Ga1 In1 La1 Y1 (No. 216) was studied in MACE-MPA-0 (machine-learned potential), where its formation energy equals -0.53 eV/atom.
Within vdW-DF-C09, a 2D slab of Mo2 O11 Ta1 V1 (No. 160) (1L nanosheet) is found to have a formation energy of -2.28 eV/atom.
Within r2SCAN+rVV10, Mn1 Pt1 S2 Se2 (No. 10) (remark: not the ground state) is found to have a formation energy of -0.59 eV/atom.
Within LDA+SOC, Ge3 La2 Mg6 (No. 189) (remark: doubtful: it includes the strain energy of another functional's geometry) is found to have a formation energy of -0.44 eV/atom.
Within MACE-MPA-0+D3(BJ) (machine-learned potential), Ag1 Cs2 Cu1 Na4 O4 (No. 65) is found to have a formation energy of -1.19 eV/atom.
Within revTPSS, tolovkite (IrSbS) (remark: doubtful: it includes the strain energy of another functional's geometry) is found to have a formation energy of -0.46 eV/atom.
Pd6NiAg2Sn3 (C2/m) was studied in r2SCAN meta-GGA (remark: doubtful: it includes the strain energy of another functional's geometry), where its formation energy equals -0.31 eV/atom.
Co1 Ge2 Ir1 Ta2 (No. 26) was studied in DFT-LDA (remark: doubtful: it includes the strain energy of another functional's geometry), where its formation energy equals -0.49 eV/atom.